Calculated properties

We ran r²SCAN on La2YCu6 (space group P6/mmm, No. 191) and found that its σ_abs/V for a small spherical nanoparticle in water at λ = 400–700 nm is 26 μm²/μm³ and its σ_abs/V for a small spherical nanoparticle in water at λ = 700–1350 nm is 3.0 μm²/μm³.
When CaYPdCu (space group Amm2) is calculated with r²SCAN, the σ_abs/V for a small spherical nanoparticle in water at λ = 400–700 nm is 27 μm²/μm³ and the σ_abs/V for a small spherical nanoparticle in water at λ = 700–1350 nm is 5.9 μm²/μm³.
We ran r²SCAN on ScNiIn (space group P-62m, No. 189) and found that its σ_abs/V for a small spherical nanoparticle in water at λ = 400–700 nm is 15 μm²/μm³ and its σ_abs/V for a small spherical nanoparticle in water at λ = 700–1350 nm is 5.5 μm²/μm³.
We ran r²SCAN on HfTiMnRh (space group F-43m, No. 216) and found that its σ_abs/V for a small spherical nanoparticle in water at λ = 400–700 nm is 9.1 μm²/μm³ and its σ_abs/V for a small spherical nanoparticle in water at λ = 700–1350 nm is 3.5 μm²/μm³.
When Ta2NiPd6 (space group Fmmm, No. 69) is calculated with r²SCAN, the σ_abs/V for a small spherical nanoparticle in water at λ = 400–700 nm is 11 μm²/μm³ and the σ_abs/V for a small spherical nanoparticle in water at λ = 700–1350 nm is 4.1 μm²/μm³.
We ran r²SCAN on YTi4Ir5 (space group P4/mmm, No. 123) and found that its σ_abs/V for a small spherical nanoparticle in water at λ = 400–700 nm is 9.4 μm²/μm³ and its σ_abs/V for a small spherical nanoparticle in water at λ = 700–1350 nm is 5.3 μm²/μm³.
When Sc2Pd9Pt (space group P4/mmm, No. 123) is calculated with r²SCAN, the σ_abs/V for a small spherical nanoparticle in water at λ = 400–700 nm is 12 μm²/μm³ and the σ_abs/V for a small spherical nanoparticle in water at λ = 700–1350 nm is 5.0 μm²/μm³.
When YCu5Ga2 (space group Immm, No. 71) is calculated with r²SCAN, the σ_abs/V for a small spherical nanoparticle in water at λ = 400–700 nm is 28 μm²/μm³ and the σ_abs/V for a small spherical nanoparticle in water at λ = 700–1350 nm is 2.7 μm²/μm³.